## SiO2 on relaxed Si0.5Ge0.5(001), model's 4 Si atoms bonded to three Si and one Ge in the Si0.5Ge0.5 in a stack
PBEsol on HSE06 geometries results
remark: atoms' shifts narrowly missed their lab check; one small model of the interface; the alloy is an ordered stand-in; the frozen core made Si's shifts 12% too large in test molecules
mean initial-state Si 2p binding energy shift relative to the average in the Si₀.₅Ge₀.₅ interior: -0.29 eV
initial-state Si 2p XPS shift (minimum, referenced to the average peak position inside the Si₀.₅Ge₀.₅): -0.72 eV
maximum silicon 2p binding-energy shift neglecting final-state relaxation, relative to the Si₀.₅Ge₀.₅-interior mean: -0.05 eV